Computed values

Formula	Symmetry	System	Functional	Remark	Result	lab value
PbAl2HfO6	I-42m	-	HSE06@PBE	-	computed band-gap energy 3.74 eV	-
CuBiSO	No. 129	cell parameters taken from BiCuSeO	DFT (LDA)	-	average nearest-neighbour interatomic distance 2.356 Å; mean distance d<sub>avg</sub> of the 4 nearest atoms from the S site 2.391 Å	-
Ni<sub>4</sub>CoSi<sub>10</sub>	No. 87	at 10 gigapascals	DFT (LDA)	-	atomic volume 12.0 Å3/atom	-
Mo2ReS6	-	sheet	rSCAN	doubtful: it includes the strain energy of another functional's geometry	enthalpy of formation -0.78 eV atom⁻¹	-
ordered FeSe<sub>0.5</sub>Te<sub>0.5</sub>	No. 129	[110] axis strained uniaxially by +3%	revPBE	-	computed band-gap energy 0.00 eV	-
NbTaSc<sub>2</sub>O<sub>8</sub>	No. 5	-	DFT-PBEsol	-	computed band-gap energy 2.75 eV	-
ordered Sc<sub>0.5</sub>In<sub>0.5</sub>N	No. 59	-	PET-MAD-S 1.6 (machine-learned potential)	-	frequency of the lowest Γ-point optical mode (negative values denote imaginary frequencies) 120.5 1/cm	-
AlScBi<sub>2</sub>O<sub>6</sub>	No. 123	-	mBJ	-	average electron effective mass 0.23 m_0	-
GaBiO<sub>3</sub>	No. 12	under uniaxial strain of +1.6% in the [001] direction, other dimensions fixed	DFT-PBE	-	average nearest-neighbour interatomic distance 2.057 Å; minimum distance from O to its nearest neighbors 1.956 Å; distance from O to its farthest first-shell neighbor 2.139 Å	-
PdNi3GeSi3	Pm	-	PET-OMat-S (machine-learned potential)	-	frequency of the lowest Γ-point optical mode (negative values denote imaginary frequencies) 119.8 1/cm	-
As<sub>2</sub>SeTe<sub>2</sub>	-	2D sheet	HSEsol	doubtful	computed minimum direct band gap 1.421 eV	-
Pt<sub>2</sub>Co<sub>2</sub>RuSi<sub>10</sub>	No. 107	at 12 gigapascals	revTPSS	-	atomic volume 13.4 Å3/atom	-
mercury thiogallate (HgGa<sub>2</sub>S<sub>4</sub>)	No. 42	-	DFT-r2SCAN	-	relative energy E<sub>rel</sub> (reference: I-4 ordering) 17.93 meV per atom	-
RhCuAl4	I422	-	DFT (LDA)	-	a-axis lattice constant 5.944 Å; c 4.951 Å; density 5.210 g/cm^3; average nearest-neighbour interatomic distance 2.521 Å	-
chalcopyrite zinc silicon arsenide	-	-	DFT-HSE06	-	computed minimum direct band gap 1.793 eV	smallest direct gap 2.13 eV (chalcopyrite, 300 K, A transition, pseudodirect material)
ordered Nb<sub>0.5</sub>Ta<sub>0.5</sub>C	No. 123	-	DFT-r2SCAN	-	density 11.04 g/cm^3; average nearest-neighbour interatomic distance 2.237 Å; a-axis lattice constant 3.164 Å; c 4.473 Å; mean distance d<sub>avg</sub> of the 6 nearest atoms from the Nb site 2.237 Å	-